Calculated properties

[EAM (force field)] MoPt2Cu [P4/mmm, no. 123]: lowest optical phonon at the zone centre (negative if imaginary) = 71.83 cm⁻¹
[PET-OMAD-S (machine-learned potential)] double perovskite Ba2YSbO6 [Fm-3m, no. 225]: volume = 14.9 Å³/atom
[N12] YPtZnAl2 [I4mm]: calculated band gap = 0.00 eV
[HSE12s+SOC] LaAgZnAl2 [Imm2]: calculated band gap = 0.00 eV